[HSE06] Pd6Ga8Al (R-3, No. 148), (10-11) facet, 11.7 Å thick: calculated band-gap energy = 0.0 eV
[r²SCAN] A15 Mo3Sn, substitutional Mn on the Mo site, on 1 of 24 sublattice sites: energy of substitution = 0.3 eV
[LDA] ZrSnS2Se2 (C2/m), sheet, 2 layers (remark: doubtful): WF = 6.4 eV
[PBEsol] AuSn3Sb (P2_1/c, No. 14): unit-cell parameter a = 10.04 Å, cell parameter along the b axis = 4.470 Å, c-axis length = 12.20 Å, volumetric mass density = 8.399 g/cm^3, mean nearest-neighbour distance = 2.781 Å, β angle of the conventional unit cell = 103.0 °